alpha-beryllium chloride [Ibam] by r²SCAN+rVV10 with HSE06 band edges (remark: only lower bounds) => EC − EF at the n-type dopability limit 1.73 eV
PbIBr [Pnma] by r²SCAN+rVV10 with HSE06 band edges => EC − EF at the n-type dopability limit 0.84 eV
BeO4Zn3 [Pmn21] by r²SCAN with HSE06 band edges => EC − EF at the n-type dopability limit -0.89 eV
gold(I) chloride [I41/amd] by r²SCAN+rVV10 with HSE06 band edges => EC − EF at the n-type dopability limit 1.27 eV
C4H8Li2O8 [P-1] by r²SCAN+rVV10 with HSE06 band edges (remark: only lower bounds) => EC − EF at the n-type dopability limit 2.16 eV
Li4O5U [I4/m] by r²SCAN with HSE06 band edges (remark: only lower bounds) => EC − EF at the n-type dopability limit 0.05 eV
Mg3ZnSe4 [P-43m] by r²SCAN+rVV10 with HSE06 band edges => EC − EF at the n-type dopability limit -0.14 eV
GeLi2S4Sr [I-42m] by r²SCAN with HSE06 band edges => EC − EF at the n-type dopability limit 0.68 eV
Ag10S11Si3 [P-1] by r²SCAN with HSE06 band edges => EC − EF at the n-type dopability limit 0.92 eV
cubic hafnium pyrovanadate [Pa-3] by r²SCAN with HSE06 band edges (remark: only lower bounds) => EC − EF at the n-type dopability limit 0.10 eV
dreyerite (bismuth vanadate) by r²SCAN with HSE06 band edges => EC − EF at the n-type dopability limit 0.57 eV
AgCaS3Sc [P21/m] by r²SCAN with HSE06 band edges => EC − EF at the n-type dopability limit 1.19 eV
AgCl2Cs [Cmcm] by r²SCAN+rVV10 with HSE06 band edges (remark: only lower bounds) => EC − EF at the n-type dopability limit 1.88 eV
Cl6DyNa3 [P21/c] by r²SCAN+rVV10 with HSE06 band edges (remark: only lower bounds) => EC − EF at the n-type dopability limit 1.30 eV
H7LiMg2Ru [P63/mmc] by r²SCAN with HSE06 band edges (remark: only lower bounds) => EC − EF at the n-type dopability limit 0.83 eV
LaAuO [P4/nmm] by r²SCAN with HSE06 band edges (remark: The perfect crystal gains by a distortion that a defect or a carrier set off in another calculation, so it is probably unstable at 0 K, and these numbers are for the undistorted form) => EC − EF at the n-type dopability limit -0.81 eV
BaSrCu2Se2F2 [P4mm] by r²SCAN with HSE06 band edges => EC − EF at the n-type dopability limit 1.76 eV
cubic potassium antimonide by r²SCAN+rVV10 with HSE06 band edges => EC − EF at the n-type dopability limit 0.42 eV
C14H8Cu2N6O [C2/c] by r²SCAN+rVV10 with HSE06 band edges (remark: only lower bounds) => EC − EF at the n-type dopability limit 1.46 eV
foordite tin niobate by r²SCAN with HSE06 band edges => EC − EF at the n-type dopability limit 0.35 eV
BaO8P2Sn [C2/m] by r²SCAN with HSE06 band edges (remark: only lower bounds) => EC − EF at the n-type dopability limit 1.10 eV
CuSe7SiTb3 [P63] by r²SCAN with HSE06 band edges => EC − EF at the n-type dopability limit 0.70 eV
F6GaHgTl [P312] by r²SCAN with HSE06 band edges (remark: only lower bounds) => EC − EF at the n-type dopability limit 1.91 eV
δ-tungsten trioxide by r²SCAN with HSE06 band edges => EC − EF at the n-type dopability limit -1.00 eV